Simulation summary

Within PBEsol, CdLiRbS2 [I-4m2] is found to have a me* of 0.24 m_e.
TaAlSr2O6 [C2/m] was studied in PBEsol, where its me* equals 0.78 m_e.
Within HSE06, CuYOS [R-3m] (remark: doubtful) is found to have a me* of 0.39 m_e.
Within r2SCAN, Ag2SiS2Te [Imm2] (remark: doubtful) is found to have a me* of 0.18 m_e.